unsupported 8-cation-layer (011) slab cleaved from ferroelectric o-ZrO2 (Pca21), polar c axis, OH⁻ groups added to the positive face and H⁺ ions to the negative face, 1 of each per 38 Å² surface cell / HSE06 on r2SCAN+rVV10 geometries (remark: this method missed its lab check; sensitive to the arrangement of H; the k-mesh can miss a band edge) / ionisation energy from the bulk band edge (polarisation's positive face): 8.09 eV / ionisation potential from the bulk valence band maximum at the negatively polarised face: 6.77 eV
unsupported 6-cation-layer (001) slab cleaved from ferroelectric o-HfO2 (Pca21), polar direction c, N-for-O substitution on the positive side and F-for-O on the negative side, each at 1 per 26 Å² / HSE06 on r2SCAN+rVV10 geometries (remark: this method missed its lab check; the k-mesh can miss a band edge) / ionisation energy from the bulk band edge (polarisation's positive face): 8.18 eV / ionisation potential from the bulk valence band maximum at the negatively polarised face: 8.47 eV
unsupported 8-cation-layer (101) slab cleaved from ferroelectric o-Hf0.5Zr0.5O2 (Pca21), polar c axis, alternating Hf and Zr planes, 1×2 supercell, 3 OH⁻ adsorbed on the positive surface and 3 H⁺ on the negative surface per 74 Å² cell / r2SCAN+rVV10 (remark: the same calculation in HSE06 missed its lab check; sensitive to the arrangement of H; the k-mesh can miss a band edge) / ionisation energy from the bulk band edge (polarisation's positive face): 6.44 eV / ionisation potential from the bulk valence band maximum at the negatively polarised face: 5.43 eV
free-standing wurtzite (P6_3mc) ZnO(10-10) slab with 4 cation layers, before adsorption / r2SCAN+rVV10 (remark: the same calculation in HSE06 missed its lab check; the k-mesh can miss a band edge) / ionisation energy from the bulk band edge (mean of both faces): 6.31 eV
free-standing (-201) nanosheet of β-Ga2O3 (C2/m) containing 6 layers of cations, indexed with a = 12.2 Å, b = 3.0 Å, c = 5.8 Å, (2×1) slab, each surface with 2 adsorbed HF per 45 Å² / r2SCAN+rVV10 (remark: the same calculation in HSE06 missed its lab check; sensitive to the arrangement of H; the k-mesh can miss a band edge) / ionisation energy from the bulk band edge (mean of both faces): 7.08 eV
9-cation-layer free-standing (210) slab of NaCl-type MgO (Fm-3m), before adsorption / one-shot HSE06 on r2SCAN+rVV10 orbitals and geometries (remark: not checked against measurements; the k-mesh can miss a band edge) / energy from the valence band maximum to the vacuum level (average of both surfaces): 6.38 eV / electron affinity E_vac − EC (avg. of both sides): 1.73 eV / calculated band gap (counting any surface states): 4.66 eV
free-standing wurtzite (P6_3mc) AlN(10-10) slab with 6 cation layers, before adsorption / r2SCAN+rVV10 (remark: not checked against measurements; the k-mesh can miss a band edge) / energy from the valence band maximum to the vacuum level (average of both surfaces): 5.84 eV / electron affinity E_vac − EC (avg. of both sides): 2.64 eV / calculated band gap (counting any surface states): 3.21 eV
a free-standing (101) film of 6 cation layers cut from tetragonal (P42/nmc) HfO2, indexed on a 3.6 × 3.6 × 5.2 Å cell, bare, doped with 1 Mg for Hf and 1 O vacancy per 45 Å² cell, dopants in the outermost cation layer / one-shot HSE06 on r2SCAN+rVV10 orbitals and geometries (remark: not checked against measurements; includes the doped film's leaving its phase; the k-mesh can miss a band edge) / ionization energy (IE) on the side nearer the dopant atoms: 7.38 eV / ionisation energy of the far face: 5.35 eV / depth of the conduction band minimum below the vacuum level of the face near the dopants: 3.77 eV / far-side electron affinity: 1.74 eV / calculated band gap (counting any surface states): 3.61 eV
unsupported (001) nanosheet of 6 cation layers taken from the θ polymorph of Al2O3 (C2/m), indexed with a = 11.8 Å, b = 2.9 Å, c = 5.6 Å, (2×1) slab, each surface with 5 adsorbed H2O per 34 Å² / one-shot HSE06 on r2SCAN+rVV10 orbitals and geometries (remark: this method missed its lab check; some molecules are loosely bound and turn easily; sensitive to the arrangement of H; the k-mesh can miss a band edge) / ionisation energy from the bulk band edge (mean of both faces): 7.28 eV
(100) slab in vacuum with 4 cation layers cleaved from bulk α-PbO2-type TiO2 (space group Pbcn), Miller indices referred to a 4.5 × 5.5 × 4.9 Å cell, clean surface / HSE06 on r2SCAN+rVV10 geometries (remark: not checked against measurements; the k-mesh can miss a band edge) / energy from the valence band maximum to the vacuum level (average of both surfaces): 8.89 eV / electron affinity E_vac − EC (avg. of both sides): 4.85 eV / calculated band gap (counting any surface states): 4.04 eV
unsupported (-111) nanosheet comprising 6 cationic layers of m-HfO2 (P21/c), bare, defects per 44 Å²: 2 Sm on Hf and 1 V_O, dopant position: middle layers / r2SCAN+rVV10 (remark: not checked against measurements; the k-mesh can miss a band edge; 4f levels left out) / ionization potential (IP) at the face with the higher vacuum level: 6.86 eV / depth of the valence band maximum below the lower of the two surface vacuum levels: 6.22 eV / higher-vacuum-level-side electron affinity: 3.36 eV / electron affinity relative to the lower of the film's two vacuum levels: 2.72 eV / calculated band gap (counting any surface states): 3.50 eV